{"compound": "regular Si-N bond near the interface of Si3N4 on the polar faces of GaN", "system": "1.1 Å into the amorphous Si3N4 from interface 2, the N face, (000-1), of GaN against Si3N4, total charge 0, reaction: Si-N + H2O → Si-OH + H-N", "method": "RPBE", "remark": "one path at one site in one model; the bonds that change differ from those named; an end point may not be fully relaxed; may include a change elsewhere in the stack; more than one step, with one saddle converged; not checked against measurements", "transition-state energy relative to the isolated neutral site and gas-phase H₂O [eV]": 2.35}
{"compound": "an O vacancy near the interface of amorphous HfO2 on amorphous InGa3Zn2O8", "system": "1.0 Å into the amorphous HfO2 from interface 1, total charge +2, reaction: H in the O vacancy + H on a nearby anion → the vacancy + H2", "method": "HSE06 hybrid DFT", "remark": "one path at one site in one model; the H2 is bound to the site; the end is hardly a minimum; the reactants have a lower arrangement; not checked against measurements", "energy difference between final and initial states, E_f − Ei [eV]": 0.58}
{"compound": "H₃PO₄-facilitated water attack on cluster-modeled SiCN (Si(NH₂)₃-N(CH₃)₂) with Si-N bond rupture in an aqueous medium", "system": "3 additional explicit water molecules, 1 M etchant, associative mechanism", "method": "ωB97M-V/SMD//B3LYP-D4", "remark": "this method missed its lab check", "G_rel of the product complex (25 °C, reference: infinitely separated reactants) [kJ mol⁻¹]": -153.7}
{"compound": "CuAu-ordered GaAlAs₂", "system": "aluminum-site hafnium, alloy with an ordered atomic arrangement", "method": "r²SCAN with HSE06 band edges", "remark": "such peaks were too low in GaN; this method missed its lab check on levels", "luminescence peak if a centre of charge 0 captures a hole radiatively [eV]": 1.36}
{"compound": "H diffusion along the coincidence interface of Rh(111) with N-terminated TiN(111)", "system": "matched at 16:13 surface cells, rotated by 13.9°, TiN strained by -0.4% and -0.4%", "method": "DFT (PBEsol)", "remark": "the same calculation in r2SCAN missed its lab check; an idealized interface", "energy of substitutional H above the most favourable H configuration there [eV]": 0.26, "energy of H in the interstitial position above its ground-state configuration there [eV]": 0.00}
{"compound": "YNi4B", "space_group": "P6/mmm", "system": "(10-10) top surface, current in that plane and perpendicular to [-12-10], single crystal with fully diffuse surfaces", "method": "r²SCAN + a Boltzmann size-effect model", "remark": "not checked against measurements; its bulk resistivity comes from a calculation that missed its lab check", "electrical resistivity at T = 295 K for a square cross-section interconnect line with 5 nm width [μΩ·cm]": 17.8, "electrical resistivity at T = 295 K for a square cross-section interconnect line with 10 nm width [μΩ·cm]": 13.8, "electrical resistivity at T = 295 K for a square cross-section interconnect line with 20 nm width [μΩ·cm]": 11.7}
{"compound": "dihafnium silicide", "space_group": "I4/mcm, No. 140", "method": "RPBE//rev-vdW-DF2", "formation energy [eV atom⁻¹]": -0.72, "observed": "formation enthalpy = -190 kJ/mol (298 K)"}
{"compound": "a-HfO₂ with a surface OH coverage of 6.7 per nm²", "system": "reaction [CH3S]* + Hf(NMe2)4 → NMe2* + [CH3S]Hf(NMe2)3 (Hf(NMe2)4 = tetrakis(dimethylamido)hafnium) at a full inhibitor layer of methanethiol (bound by MeSH + OH* → CH3S* + H2O; 3.3 per nm²), supercell area 1.19 nm², p_gas = 10 Pa", "method": "transition-state theory on rev-vdW-DF2//r²SCAN+rVV10", "remark": "not checked against measurements; from a constrained structure, not a true saddle; one patch of a glass that a learned potential made; the products lie above the transition state; the separated products may be too high; with estimated vibrations", "log10 of the net rate per site in s⁻¹ at 150 °C, ignoring competing reactions": -8.0, "log10 of the net rate per site in s⁻¹ at 250 °C, ignoring competing reactions": -8.0, "log10 of the net rate per site in s⁻¹ at 350 °C, ignoring competing reactions": -7.9}
{"compound": "gallium nitride", "space_group": "P6₃mc, No. 186", "system": "hexagonal wurtzite, hydrostatic pressure held at 4 GPa, shear in the (0001)[11̄00] system, other stresses kept at their hydrostatic values, stress and strain zeroed after pressurization", "method": "r2SCAN meta-GGA", "minimum eigenvalue of the acoustic tensor at 31.5% shear strain [GPa]": 11.8}
{"compound": "H-covered Ge(001)-2×1", "system": "reaction Si3H8(g) + H* → SiH3* + Si2H6(g) (exchange with a surface group; the molecule's Si atom gives one of its own H atoms to the leaving group, and takes the surface's) at a surface Ge atom, 2.56 nm² cell", "method": "r²SCAN+rVV10", "remark": "not checked against measurements", "adsorption energy prior to reaction, negative for binding [eV]": -0.45, "reaction energy with both reactants and products at infinite separation [eV]": -0.36, "E_rxn with the gaseous product still adsorbed, relative to the separated reactants [eV]": -0.62, "desorption energy of the volatile product [eV]": 0.26}
{"compound": "H interstitial in 2:1:2 (In:Ga:Zn) amorphous In-Ga-Zn oxide", "method": "HSE06 hybrid DFT", "remark": "a learned potential made the glass; not checked against measurements; in r2SCAN it would probably ionise first at some sites", "standard deviation of the easiest single hop's barrier height over sites, for H hopping from metal to metal in charge state -1 [eV]": 0.30}
{"compound": "amorphous SiOC (9 at.% C, no H, modeled as Si₄₂C₁₀O₆₄)", "system": "one CO molecule", "method": "r²SCAN+rVV10", "remark": "not checked against measurements; the glass is a bond-switching model; for the intact gas, which may also react with the glass", "median percolation barrier for permeation through 5 glass cells, each measured from the free gas [eV]": 0.48, "ZPE-corrected permeation barrier (highest point on the lowest-barrier path through the glass, relative to the free gas, median of 5 cells) [eV]": 0.53, "median diffusion barrier over 5 cells (highest point on the lowest-barrier path through the glass, relative to the lowest-energy site) [eV]": 0.82, "ZPE-corrected diffusion barrier (highest point on the lowest-barrier path through the glass, relative to the most stable site, median of 5 cells) [eV]": 0.85}
{"compound": "β-silicon nitride", "space_group": "P6₃/m, No. 176", "system": "silicon-site germanium, Q = -1, S = 1/2, point group ~Cs", "method": "DD-PBE0 on HSE06 geometries", "remark": "this charge is never the stable one", "total germanium spin population [electrons]": 0.34, "total nitrogen spin population [electrons]": 0.49, "total silicon spin population [electrons]": 0.16}
{"compound": "substitutional Ga on the Al site at the 180° domain wall lying in the (213̄0) plane of wurtzite AlN", "system": "IDB* inversion domain boundary, kinks every 2½ unit cells, wall step by motion of these kinks, defect charge 0, 1 defect per 123 Å² of wall", "method": "r²SCAN+rVV10", "remark": "not checked against measurements", "activation energy for the domain wall to step through the defect (easier direction) [eV]": 1.507, "barrier to the wall stepping through the defect in the less favourable direction [eV]": 1.507, "overall DW propagation barrier across the defect site (easier direction) [eV]": 1.640, "overall migration barrier of the domain wall past the defect in the harder direction [eV]": 1.640, "intrinsic domain-wall motion barrier (no defect) for the same wall area [eV]": 1.518}
{"compound": "gas-phase reaction cyclo[C(CHCH2)CHCHCHCHCH] → cyclo[C(CCH)CHCHCHCHCH] + H2", "method": "ωB97M(2)//PBE0-D3(BJ)", "remark": "not checked against measurements", "reaction enthalpy at 298 K [kJ mol⁻¹]": 172.7}
{"compound": "Al₂O₃/4H-SiC(0001) stack", "system": "Al atom (bonded to 3 O at 1.80 to 1.88 Å and 1 C at 1.99 Å; 3.1 Å from the defect's centre; 0.9 Å into the amorphous Al2O3 from the interface at the C face (000-1) of 4H-SiC) at a C dangling bond (backed by three Si) (charge 0; spin moment 1 μB; 1.1 Å into the 4H-SiC from the interface at the C face (000-1) of 4H-SiC) in a stack", "method": "r²SCAN ΔSCF on HSE06 geometries", "remark": "atoms' shifts narrowly missed their lab check; one small model of the interface; the mean of any spin-split line; the frozen core made Al's shifts 12% off in test molecules", "Al 2p core-level shift with respect to the mean binding energy in the interior of a-Al₂O₃ without the defect [eV]": -0.44}